Calculated properties

r2SCAN run on Ca2In (Pnma) finished: 400–700 nm absorption cross section per volume of a sphere in water in the small-particle limit = 30 μm²/μm³, 700–1350 nm absorption cross section per volume of a sphere in water in the small-particle limit = 6.0 μm²/μm³